First-principles data

O-vacancy defect near the interface of an amorphous HfO2 film on amorphous InGaZnO4, 2.6 Å into the amorphous InGaZnO4 from interface 2, total charge +1, reaction: H in the O vacancy → the vacancy + H on a nearby anion; HSE06 + transition-state theory with a kT/h prefactor (remark: one path at one site in one model; not checked against measurements); log10(k_forward [s⁻¹]), ZPE included, at 125 °C: -7.2; log10(k_forward [s⁻¹]), ZPE included, at 400 °C: 1.3; log10 kr (s⁻¹, ZPE-corrected, T = 125 °C): -4.0; log10 kr (s⁻¹, ZPE-corrected, T = 400 °C): 3.1
low-density amorphous InGaZnO4 (5.24 g/cm³), O atom (bonded to 3 In and 1 Zn; 2.67 Å from the defect) at interstitial H (charge -1; as a hydroxyl; nearest metals Ga at 2.4 Å, Zn at 2.8 Å, In at 2.9 Å, Ga at 3.0 Å and Ga at 3.2 Å); HSE06 on r²SCAN geometries (remark: such values missed their lab check; a learned potential made the glass; it may ionize in a larger cell; metals trap two of the electrons, and in HSE06 such forms are almost never as stable as charge +1; includes a lasting rearrangement of the glass); C_Q(¹⁷O): 2.99 MHz
polar-oriented GaN with Si3N4 overlayers, N atom (bonded to 2 Si at 1.74 to 1.75 Å and 1 Ga at 1.92 Å; 3.0 Å from the defect's centre; 1.1 Å into the amorphous Si3N4 from the interface at the Ga face (0001) of GaN) at an N vacancy (charge 0; spin moment 1 μB; 1.4 Å into the GaN from the interface at the Ga face (0001) of GaN) in a stack; HSE06 (remark: one small model of the interface); ground-state IAO charge of N: -1.04 e
H_O (one H on an O site) in amorphous In-Ga-Zn oxide with In:Ga:Zn = 5:1:3, site average; r2SCAN (remark: a learned potential made the glass; not checked against measurements; in r2SCAN it would probably ionise first at some sites); lowest Em for one H jump from metal to metal, charge +1: 1.77 eV; minimum one-step migration barrier of H from a metal cation to a lattice oxygen, giving OH, in the +1 charge state: 1.25 eV
gas-phase ligand-exchange reaction MoOCl4 + AlH3 → MoH(O)Cl3 + AlH2Cl; ωB97X-D3(BJ); reacting Mo-Cl bond length in reactant 1: 2.27 angstrom; Mo-Cl Mayer BO (reacting bond, reactant 1): 1.09; Hirshfeld atomic charge on molybdenum in reactant 1: 0.82 e; Al–H interatomic distance for the bond undergoing reaction in the second reactant: 1.59 angstrom; Mayer bond order in reactant 2 of the Al–H bond involved in the reaction: 0.95; Al Hirshfeld charge (reactant 2): 0.49 e
polar orthorhombic (Pca21) HfO2 with Co on 6.25% of the cation sites and compensating vacancies on 3.12% of the O sites, stress-free, one quasi-random Hf30Co2O62 cell; r²SCAN+rVV10; mean qB(Co): 1.36 e; mean qB(Hf): 2.72 e; mean qB(O): -1.36 e
CsCl-type NiAl(110) roughened by 0.5 monolayer of its own atoms on random lattice sites, mean of 2 samples, 93 Å² surface cell; PBEsol + Boltzmann transport (remark: the same calculation in r2SCAN missed its lab check on pure metals); diffuse scattering fraction 1 - p (0 for specular scattering): 0.731; direction-averaged (ρ − ρ_bulk)·d per surface of a thick film: 10.06 μΩ cm nm; thickness-normalised excess resistivity Δρ·d for one surface of a thick film, current in the [001] direction: 7.69 μΩ cm nm; thickness-normalised excess resistivity Δρ·d for one surface of a thick film, current in the [1-10] direction: 12.45 μΩ cm nm
iridium (space group Fm-3m), under uniaxial tension along [210], all other stress components relaxed; PBEsol (remark: past the first instability in r2SCAN); true stress at 8.8% elongation: 32.9 GPa; true stress at 10% elongation: 33.9 GPa; true stress at 11.2% elongation: 33.5 GPa; true stress at 12.5% elongation: 31.6 GPa
bare Ru(0001) substrate, ordered monolayer of the phosphonic acid C11H25O3P (R-PO(OH)2 → RPO3H* + ½ H2, R = undecyl), molecular coverage 4.54 nm⁻², 2 per periodic cell; optB88-vdW on rev-vdW-DF2 geometries (remark: not checked against measurements); average reaction energy per adsorbate (uncoated surface and gas as reference, negative = favourable): -3.38 eV
bcc Mo(100) surface with randomly deposited C at a coverage of 8.2 atoms/nm² after annealing, average of 2 samples, 159 Å² surface supercell; PBEsol + Boltzmann transport (remark: the same calculation in r2SCAN missed its lab check; the bare face reconstructs in this cell); diffuse scattering fraction 1 - p (0 for specular scattering): 0.760; resistivity size-effect coefficient per surface, Δρ × t, thick-film limit: 9.32 μΩ cm nm
tantalum-doped 2H-WSe2 (P63/mmc) at a doping level of 5.0×10²⁰ atoms/cm³ (3.12% W-site substitution), bulk layered structure, periodically repeated neutral impurities, r2SCAN+rVV10 lattice of the pure host, spin-orbit coupling not included; TASK on r²SCAN+rVV10 geometries (remark: not checked against measurements); number of valence-band holes per acceptor: 1
a (111) superlattice of perovskite SrTiO3 and SrSnO3, 2 and 2 cation planes in turn, stress-free, space group Pc, pseudocubic axes a ≤ b ≤ c; PBEsol (remark: the same calculation in r2SCAN+rVV10 missed its lab check; omits the quantum motion that keeps real SrTiO3 non-polar); soft-mode frequency along the a axis: 102 1/cm; polar soft-mode frequency ωSM along b: 85 1/cm; wavenumber of the soft transverse optical phonon polarised along c: 85 1/cm; soft-mode fraction of the ionic dielectric tensor component ε_ion,aa: 0.11; b-axis soft-mode contribution normalized to the b-axis ionic dielectric constant: 0.14; relative contribution of the soft mode to the lattice dielectric constant along c: 0.14
VAl3 (space group I4/mmm), (213) surface, outer planes as cut: Al/V/Al/Al at depths of 0.0/0.4/0.7/1.1 Å, axes: 3.8 × 3.8 × 8.3 Å; rev-vdW-DF2 (remark: not checked against measurements); specific surface energy (at mid-range chemical potentials): 2.06 J/m2; specific surface energy (Al-poor limit): 2.03 J/m2; specific surface energy (Al-rich limit): 2.09 J/m2
GaF3(01-12) at its fivefold site, reaction Ga* + 3 F* + TMEDA(g) → Ga vacancy + GaF3(TMEDA)(g) (TMEDA = tetramethylethylenediamine) at a top Ga atom (originally bonded to 5 F), 2.01 nm² cell; RPBE//r²SCAN+rVV10 (remark: not checked against measurements); overall reaction energy per removed atom: 1.00 eV
amorphous indium gallium oxide with an atomic In:Ga ratio of 1:5, O atom (neighbours Ga at 1.87 Å (which has 4 O), Ga at 1.87 Å (4 O), Ga at 1.92 Å (3 O); 3.24 Å from the defect) at an O vacancy (charge +1; the missing O was bonded to 3 Ga; nearest metals Ga at 1.7 Å, Ga at 2.7 Å, Ga at 2.7 Å, Ga at 3.2 Å and Ga at 3.3 Å); LAK on r²SCAN geometries (remark: a learned potential made the glass; this form is never the stable one in HSE06); atomic s spin population ρs in the PAW sphere: 0.007 electrons; p-orbital spin population in the atom's PAW sphere: 0.043 electrons
gas-phase electron-impact dissociative ionization GaBrI + e⁻ → I⁺ + GaBr + 2e⁻; CCSD(T)//ωB97X-D3(BJ) (remark: not checked against measurements); thermochemical reaction threshold ΔE(0 K): 11.11 eV
amorphous indium gallium oxide with an atomic In:Ga ratio of 1:1, O atom (of a hydroxyl; neighbours Ga at 1.89 Å (which has 4 O), In at 2.30 Å (6 O), In at 2.46 Å (5 O); H at 0.980 Å; 0.98 Å from the defect) at interstitial H (charge -1; as a hydroxyl; nearest metals Ga at 2.4 Å, In at 2.6 Å, In at 2.7 Å, Ga at 2.8 Å and Ga at 2.9 Å); r2SCAN (remark: such values missed their lab check; a learned potential made the glass; the structure isn't a minimum in HSE06; metals trap two of the electrons, and in HSE06 such forms are almost never as stable as charge +1; includes a lasting rearrangement of the glass; the sign means little, as η is near 1); C_Q(¹⁷O): -5.02 MHz; asymmetry ηQ of the quadrupole coupling tensor: 0.90
gas-phase DEA reaction CaI2 + e⁻ → CaI + I⁻; PBE0-D3(BJ)//ωB97X-D3(BJ) (remark: not checked against measurements); thermochemical reaction threshold ΔE(0 K): 0.67 eV
the 180° domain wall on (21-30) in wurtzite Ga0.685Sc0.315N, an IDB* with a kink every 2½ cells, whose step moves those kinks, one random arrangement of 216 sites; HSE06 on r²SCAN+rVV10 geometries (remark: not checked against measurements); domain-wall energy: 234 mJ/m²
β-trisilicon tetranitride, Au(i), charge -2, spin 1/2, about Cs symmetry, nucleus: Si with 5 N at 1.73 to 2.05 Å, 3.58 Å from the atom with the most spin; DD-PBE0 on HSE06 geometries (remark: this charge is never the stable one); Voronoi atomic spin population ρ: 0.012 electrons
ruthenium monoaluminide (space group Pm-3m), random distribution of Al on the Ru sublattice, c = 11.8/100 per lattice site, or 24% relative to Ru sites only, static ions, directional average; LDA + Kubo-Greenwood on PBEsol geometries (remark: not checked against measurements); electrical resistivity in the T → 0 limit: 123 micro-ohm cm; ratio of residual resistivity ρ0 to defect content: 10 μΩ cm per % of sites
acetylacetone (enol) adsorbed on hydroxylated monoclinic HfO2(-111), with 2.3 terminal OH and 2.3 bridging OH per nm², coverage 0.76 per nm², intact; r²SCAN+rVV10 (remark: at best metastable, as a reacted form is lower in r2SCAN+rVV10; a bond of the surface opens); surface deformation energy: 3.05 eV; adsorbate distortion energy: 2.71 eV; interaction energy (E_int) of the distorted fragments, adsorbate and surface: -7.28 eV; adsorption energy contribution from nonlocal vdW correlation: -0.53 eV
gaseous ZrCl4(NH3), name: amminetetrachlorozirconium; ωB97M-V//ωB97X-D3(BJ); Cl(3p) character of the hole left by vertical ionisation: 99 %; RMS radius of the orbital vacated by vertical ionization: 2.1 angstrom
AlHI2 on Al-terminated Al3Ti(110); rev-vdW-DF2; shortest Al_ads–Al_surf distance: 2.64 angstrom; closest Al(ads)–Ti(surf) contact: 2.67 angstrom; closest H(ads)–Al(surf) contact: 1.75 angstrom; closest I(ads)–Al(surf) contact: 2.90 angstrom; adsorbate Al–H bond length: 1.79 angstrom; adsorbate Al–I bond length: 2.69 angstrom